DFT results

Formula, System, Theory, Remark, O 1s BE shift from the substrate line (initial-state part only) [eV]
α-cristobalite SiO2(101) with 4.9 single silanols per nm², "O atom (in C2H6GaO3; bonded to 2 O) of the adsorbed product of the step O-GaMe2* + O3 → O-GaMe(OOOMe)* (earlier: GaMe3 binds at O-H and loses Me as CH4), coverage 0.61 per nm²", r2SCAN ΔSCF on r2SCAN+rVV10 geometries, "its lab check passed, but had no case like this; the product may have lower forms", 2.49